HfNbC₂ (space group P4/mmm), neutral Hf antisite on the Nb site (Hf(Nb)), periodic cell with 32 atoms; DFT-PBEsol; N(E) within ~0.4 eV of EF: 0.266 states/eV per atom
PtAuMg6 (space group P-6m2); DFT-PBE; N(E) within ~0.4 eV of EF: 0.366 states/eV per atom; largest normal-mode wavenumber at the simulation cell's Brillouin-zone center: 331.6 cm⁻¹